Sc3PbC (Pm-3m) (r2SCAN structure) was studied in r2SCAN + Boltzmann transport with a constant mean free path (remark: this method missed its lab check), where its ordinary R$_{H}$ at 295 K (low-field limit, negative if electron-like) equals -4.27 ×10⁻¹⁰ m³/C.
Within HSE06-D3(BJ)//r2SCAN+rVV10 with a CCSD(T) cluster correction, the etch step (*Si)Si(OH)3 + H2O(g) → *SiH + Si(OH)4(g) (H2O breaking the last Si-Si back bond; once the site has reacted with 2 H2O) on (100) surface of Si$_{0.5}$Ge$_{0.5}$ in the 2×1 reconstruction with one H at each end of every dimer (Si–O = 1.63/1.64/1.65 Å and Si–Si = 2.36 Å at the reacting Si before scission of its 2.36 Å bond, 1.22 nm² supercell) (remark: not checked against measurements; one random arrangement of the alloy) is found to have an initial-state adsorption energy E$_{ad}$ (negative for binding) of -0.41 eV.
Within RPBE//rev-vdW-DF2, WHCp adsorbed on W(110) (remark: the same calculation in rev-vdW-DF2 missed its lab check) is found to have an E$_{f}$ [reference phases: W(s), CH$_{4}$(g), H$_{2}$(g)] of 5.27 eV.
Within DFT-HSE06, LuNiSi2 (Cmcm) (r2SCAN structure, axes a < c < b) is found to have a Sharvin conductance per unit area through the (001) plane of 0.586 ×10¹⁵ S/m², a Sharvin conductance per unit area through the (100) plane of 0.539 ×10¹⁵ S/m², a Sharvin conductance per unit area through the (010) plane of 0.415 ×10¹⁵ S/m², a Sharvin conductance per unit area through the (110) plane of 0.540 ×10¹⁵ S/m², a Sharvin conductance per unit area through the (101) plane of 0.550 ×10¹⁵ S/m² and a Sharvin conductance per unit area through the (011) plane of 0.582 ×10¹⁵ S/m².
Within HSE06 on r2SCAN geometries, an O atom (bonded to 1 In and 2 Ga; 3.06 Å from the defect) at an O vacancy holding one H (charge +1; as H on metal; the missing O was bonded to 3 Ga; nearest metals Ga at 1.8 Å, Ga at 2.0 Å, Ga at 2.2 Å, Ga at 3.1 Å and Zn at 3.1 Å) in amorphous In-Ga-Zn oxide (In:Ga:Zn = 1:4:1) (remark: such values missed their lab check; a learned potential made the glass) is found to have a ¹⁷O NMR quadrupolar coupling parameter C_Q of 5.68 MHz.
the gas-phase dissociative ionization e⁻ + InCl2(SMe) → InCl2 + SMe⁺ + 2 e⁻ was studied in ωB97M-V//ωB97X-D3(BJ) (remark: not checked against measurements), where its thermochemical threshold at 0 K equals 11.99 eV.
SiC (P6$_{3}$mc, no. 186) (4H phase, stretched in the [10$\bar{1}$1] direction, transverse and shear stresses relaxed) was studied in DFT-r2SCAN, where its transverse strain ε_[$\bar{1}$2$\bar{1}$0] under an applied tensile strain of 15% equals -0.4 %, its transverse strain ε_[$\bar{1}$2$\bar{1}$0] under an applied tensile strain of 17.5% equals -0.4 %, its transverse strain ε_[$\bar{1}$2$\bar{1}$0] under an applied tensile strain of 19.1% equals -0.4 % and its transverse strain ε_[$\bar{1}$2$\bar{1}$0] under an applied tensile strain of 20% equals -0.4 %.
Within DD-PBE0, N occupying the oxygen site in amorphous 2:3:1 In-Ga-Zn oxide (remark: a learned potential made the glass; not checked against measurements, and a related check on crystals missed; a single hole may be bound too weakly) is found to have a standard deviation of the (+1/0) charge transition level over sites of 0.52 eV, a standard deviation of the (0/-1) charge transition level over sites of 0.24 eV, a standard deviation of ε(+1/0) − E$_{VBM}$ across sites of 0.47 eV and a standard deviation of ε(0/-1) − E$_{VBM}$ across sites of 0.30 eV.
wurtzite Al$_{0.75}$Sc$_{0.25}$N(0001) sandwiched between short-circuited Zr(0001) electrodes (8 cation planes thick, ordered alloy with zigzag chains of the rarer cation, hcp Zr strained to fit the film, single domain, planes counted from the interface that the polarization points away from) was studied in r2SCAN+rVV10 (remark: not checked against measurements; an interface reacted), where its layer-averaged cation Bader charge (cation layer 1) equals 1.18 e, its layer-averaged cation Bader charge (cation layer 2) equals 2.26 e, its layer-averaged cation Bader charge (cation layer 3) equals 2.26 e, its layer-averaged cation Bader charge (cation layer 4) equals 2.27 e, its layer-averaged cation Bader charge (cation layer 5) equals 2.26 e and its layer-averaged cation Bader charge (cation layer 6) equals 2.27 e.
Within LAK on r2SCAN+rVV10 geometries, Nb-substituted 2H-WSe$_{2}$ (P63/mmc, 12.5% of the W sublattice, 2.0×10²¹ dopants/cm³) (neutral dopants periodically arranged in the layered bulk, cell fixed to the undoped r2SCAN+rVV10 one, spin-orbit interaction omitted) (remark: the same calculation in HSE06 missed its lab check; the sampled k-points may miss some valleys) is found to have a hole optical effective mass of 0.930 m0 and an unscreened Drude plasma energy of 1.73 eV.
An In atom (bonded to 6 O; 3.01 Å from the defect) at interstitial H (charge -1; as a hydroxyl; nearest metals Ga at 2.3 Å, Zn at 2.5 Å, Ga at 2.6 Å, In at 2.8 Å and In at 2.8 Å) in amorphous indium gallium zinc oxide with an atomic ratio of In:Ga:Zn = 3:2:1 was studied in DFT-r2SCAN (remark: such values missed their lab check, which had only other elements; a learned potential made the glass; metals trap two of the electrons, and in HSE06 such forms are almost never as stable as charge +1; includes a lasting rearrangement of the glass; the sign means little, as η is near 1), where its ¹¹⁵In quadrupolar coupling constant C_Q equals -323 MHz and its EFG tensor asymmetry equals 0.92.
Within PBE0-D3(BJ), gaseous GaMe3(thf) (thf: tetrahydrofuran) is found to have a Ga-L bond length (L bound through C) of 1.984 Å, a Ga-L bond length (L bound through O) of 2.189 Å, an intrinsic atomic orbital (IAO) charge of the central Ga atom of 0.87 e and a central-atom Ga charge from Bader charge analysis of 1.39 e.
Within transition-state theory on HSE06-D3(BJ)//r2SCAN+rVV10, trimethoxy(propyl)silane adsorbed on amorphous MoO3 with 4.1 OH per nm² (a model of molybdenum's native oxide) (1.46 nm² cell) (remark: not checked against measurements; one patch of a glass that a learned potential made) is found to have an Arrhenius parameter E$_{a}$ of molecular desorption at 250 °C of 1.00 eV, a log10 k$_{des}$ (k$_{des}$ in s⁻¹) for desorption of the intact molecule at 150 °C of 7.8, a log10 k$_{des}$ (k$_{des}$ in s⁻¹) for desorption of the intact molecule at 250 °C of 10.1, a log10 k$_{des}$ (k$_{des}$ in s⁻¹) for desorption of the intact molecule at 350 °C of 11.6 and a log10 k$_{des}$ (k$_{des}$ in s⁻¹) for desorption of the intact molecule at 450 °C of 12.7.
Within ωB97M-V/SMD//B3LYP-D4, Ge–Ge bond cleavage in the SiGe cluster model Ge(SiH$_{3}$)$_{2}$(OH)-GeH$_{3}$ by OH⁻ in aqueous solution (associative pathway, 3 additional explicit waters, etchant concentration 1 mol/L) (remark: this method missed its lab check; ωB97M-V's barriers for Ge and SiGe are far above those from measured etch rates) is found to have a gas-phase electronic term ΔE‡_gas of the Gibbs energy of activation at 25 °C of -63.7 kJ/mol, a continuum solvation contribution to the Gibbs energy of activation at 25 °C of 90.5 kJ/mol, a vibrational zero-point term in the activation Gibbs energy at T = 25 °C of 9.8 kJ/mol, a finite-temperature enthalpy correction to the Gibbs free energy barrier (without ZPVE) at 25 °C of -0.7 kJ/mol and a ΔG‡ − ΔH‡ at 25 °C (entropic term, −TΔS‡) of 55.9 kJ/mol.
Within ωB97X-D3(BJ), gaseous CF3NF2 (name: pentafluoromethylamine) is found to have a minimum Hirshfeld atomic charge q(F) of -0.06 e, a most positive fluorine Hirshfeld atomic charge of -0.04 e, a Hirshfeld charge of the carbon atom of 0.24 e and a Hirshfeld charge of the nitrogen atom of 0.02 e.
Within DFT (LDA), lanthanum-doped HfO$_{2}$ in the polar Pca2_1 phase, La on 6.25% of cation sites with compensating V_O on 1.56% of O sites (biaxially strained (-3%) (001) film, one Hf$_{30}$La$_{2}$O$_{63}$ special quasi-random supercell, monodomain state, direction 1 the long axis and direction 3 the polar axis, with P measured from fluorite) (remark: not checked against measurements) is found to have a C11 of 441 GPa, a C22 of 363 GPa, a C33 of 411 GPa, a C23 of 165 GPa, a C13 of 168 GPa and a C12 of 198 GPa.